Calculated properties

Compound; Symmetry; Functional; Remark; Magnetization M [μB per atom]
Mo7Ta; #71; r²SCAN; -; 0.00
Co2Si(P2O7)2; C2/c; r²SCAN+U; -; 0.00
Ag3MgSn; #63; r²SCAN; -; 0.00
CLaMn; #129; r²SCAN+rVV10; the magnetic order is undecided; 0.58
AlCs24O24Pr7; #8; r²SCAN0; 4f moments left out; 0.00
Fe3N8Sr8; #12; r²SCAN; the magnetic order is undecided; 0.00
BiScSe3; #11; HSE; -; 0.00
AgO4ScSr2; #123; DFT-LDA; -; 0.00